Calculations on Li2V2SeS5 (space group P1) with MACE-MPA-0 (machine-learned potential) yield a bulk modulus of 13 GPa.

Calculations on LaHfBiO6 (space group P312) with DFT (PBEsol) (remark: without LO-TO splitting) yield a highest optical phonon frequency at Γ of 624 cm⁻¹.